* hexagonal La2O3 (P-3m1), Hf on La's site next to a vacancy of La, charge -3, spin 1/2, about C1 symmetry, nucleus: La with 7 O at 2.33 to 2.75 Å, 6.8 Å from the atom with the most spin: hybrid DFT (HSE06) (remark: not fully relaxed; probably depends on the cell's size; the isotropic part lacks core polarization) smallest-magnitude principal value of the HFC tensor A(¹³⁹La) 14.1 MHz, intermediate-magnitude principal value of the ¹³⁹La hyperfine tensor 14.6 MHz, principal ¹³⁹La hyperfine coupling of largest magnitude 15.2 MHz